First-principles data

* freestanding ZrO2 membrane with (112) faces and 12 cation layers, derived from the tetragonal P42/nmc polymorph, indexed on a 3.6 × 3.6 × 5.2 Å cell, bare: one-shot HSE06 on r2SCAN+rVV10 orbitals and geometries (remark: not checked against measurements) surface energy (mean of both faces) 1.53 J/m², relative energy with the bulk monoclinic (P21/c) phase set to zero 392.0 meV per cation, E(parent bulk) − E(monoclinic P21/c bulk) 96.6 meV per cation
* a free-standing (010) film of 6 cation layers cut from monoclinic (P21/c) Hf0.5Zr0.5O2, Hf and Zr in alternate planes, at +1.5% biaxial strain, bare: r2SCAN+rVV10 (remark: not checked against measurements) surface energy (mean of both faces, relative to the equally strained crystal) 1.75 J/m², formation energy from unstrained monoclinic (P21/c) bulk 510.0 meV per cation, excess energy of the equally strained parent bulk over the zero-strain bulk monoclinic polymorph (P21/c) 10.8 meV per cation, size of the vacuum-level shift from one face to the other 0.01 eV
* M-phase (P21/c) HfO2 (110) film with 12 layers of metal ions and vacuum on both sides, bare: r2SCAN+rVV10 (remark: not checked against measurements) surface energy (mean of both faces) 1.90 J/m², relative energy with the bulk monoclinic (P21/c) phase set to zero 375.0 meV per cation, size of the vacuum-level shift from one face to the other 0.00 eV
* freestanding (100)-oriented film of rocksalt MgO (Fm-3m, 8 cation layers thick), 2×2 cell, with 2 × (O replaced by 2 F) on each face per 35 Å² cell: LDA on r2SCAN+rVV10 geometries (remark: not checked against measurements) surface energy (mean of both faces, relative to the crystal and free HF and H2O at 0 K) -0.42 J/m², energy relative to the bulk rock salt (Fm-3m) phase and free HF and H2O at 0 K -57.5 meV per cation, surface reaction energy for HF on the bare film, per O swapped for 2 F with H2O eliminated (negative if downhill) -1.766 eV, size of the vacuum-level shift from one face to the other 0.01 eV
* freestanding anatase (I41/amd) TiO2 (101) slab with 4 cation layers, in-plane lattice relaxed, with areas as cut, bare: r2SCAN+rVV10 (remark: not checked against measurements) surface energy (mean of both faces) 0.83 J/m², size of the vacuum-level shift from one face to the other 0.00 eV
* a free-standing (01-12) film of 8 cation layers cut from α (corundum, R-3c) Al2O3, indexed on a 4.8 × 4.8 × 13.0 Å cell, at +2% biaxial strain, bare: r2SCAN on r2SCAN+rVV10 geometries (remark: not checked against measurements) surface energy (mean of both faces, relative to the equally strained crystal) 1.91 J/m², energy relative to the bulk α (corundum, R-3c) phase without strain 397.5 meV per cation, energy of the equally strained crystal that it was cut from relative to the bulk α (corundum, R-3c) phase without strain 21.2 meV per cation, size of the vacuum-level shift from one face to the other 0.00 eV
* cubic Cu(221) surface (space group Fm-3m, no. 225), unreconstructed, vicinal to (111): RPBE on rescaled PBEsol geometries (remark: not checked against measurements) surface energy 1.23 J/m² [experimental value: Cu (Fm-3m): mean surface energy = 1.78 J/m²]
* hexagonal Co(01-16) surface (space group P63/mmc, no. 194), unreconstructed, vicinal to (0001): r2SCAN+rVV10 on rescaled PBEsol geometries (remark: not checked against measurements) surface energy 2.87 J/m² [experimental value: Co (Fm-3m): mean surface energy = 1.95 J/m² (solid-vapour, near melting point)]
* free-standing α-Ga2O3(0001) slab (corundum, R-3c) with 4 cation layers, indexed on a 5.0 × 5.0 × 13.4 Å cell, bare: r2SCAN+rVV10 (remark: not checked against measurements) surface energy (mean of both faces) 1.50 J/m², energy relative to the bulk β (C2/m) phase 503.6 meV per cation, energy of the crystal that it was cut from relative to the bulk β (C2/m) phase -1.3 meV per cation, size of the vacuum-level shift from one face to the other 0.00 eV